Calculations on NaBi3 (Pm-3m, cubic) with PBEsol yield a calculated density of 9.256 g/cm³, a ⟨dNN⟩ of 3.454 angstrom, a cell length a of 4.885 angstrom and a mean Bi-site bond distance (CN = 12) of 3.454 angstrom. With LDA, we obtain for ordered W0.5Mo0.5S1.5Se0.5 (P3m1, trigonal) an average volume per atom of 17.7 Å3/atom. With optB88-vdW, we obtain for AlSb (P4/mmm, tetragonal) (remark: doubtful) an electronic DOS in a window of about ±0.2 eV centered on the Fermi energy of 0.495 states/eV per atom and an average electron speed at the Fermi level of 9.173 10⁵ m/s. With WC, we obtain for RbLuSe2 (R-3m, rhombohedral) (+3% uniaxial strain along [0001]) a computed lowest direct band-gap energy E_dir of 2.120 eV. Calculations on hcp Y (P63/mmc) (+0.75% uniaxial strain along [11-20]) with PBEsol yield a min. optical phonon freq. at Γ (imag. as negative) of 90.63 1/cm. Calculations on ordered W0.5Mo0.5Se2 (P-6m2, hexagonal) (+1.2% biaxial strain in the (0001) plane) with PBE+D3(BJ) yield a strain energy Es of 3.776 meV per atom and an average in-plane stress (tensile positive) of 2.603 GPa. Calculations on Hf4ZrC5 (I4/mmm) with PBE yield a heat of formation of -0.99 eV atom⁻¹. With BLYP, we obtain for CsPbI3 (Pm-3m, cubic) a GH of 5.51 GPa, a Young's modulus E in the Hill approximation of 14.34 GPa, a C11 of 26.51 GPa, a C12 of 4.84 GPa and a C44 of 3.38 GPa. Calculations on In2AlP2Sb (I-4m2) (+1.5% biaxial strain in the (001) plane) with PBE yield a cell length a of 4.319 angstrom, a lattice constant c of 17.74 angstrom, a calculated density of 4.420 g/cm³, a ⟨dNN⟩ of 2.569 angstrom, a smallest first-neighbour distance of aluminum of 2.463 angstrom and a longest Al–neighbour distance in the first coordination sphere of 2.463 angstrom. Calculations on VW2CN2 (Cm) (+3% biaxial strain in the (010) plane, other dimensions held) with PBEsol yield a computed band gap Eg of 0.00 eV. Calculations on a 2D sheet of HfPt2SSe5 (+1% uniaxial strain along a shortest lattice vector) with PBE (remark: doubtful) yield a CBM depth below vacuum of 4.74 eV. With MACE-MPA-0+D3(BJ) (machine-learned potential), we obtain for vacancy-ordered double perovskite K2SnBr6 (Fm-3m, cubic) (-0.75% biaxial strain in the (001) plane) a strain energy Es of 0.180 meV per atom and an average in-plane stress (tensile positive) of -0.129 GPa.